Computed values

InGaZnO4 in the amorphous phase, O atom (bonded to 2 In and 1 Ga at 1.86 to 2.14 Å), sample 1, generated by quenching, no defect introduced by HSE06 on r2SCAN geometries (remark: such values missed their lab check; a learned potential made the glass; the sign means little, as η is near 1) => quadrupole coupling C_Q of ¹⁷O 3.85 MHz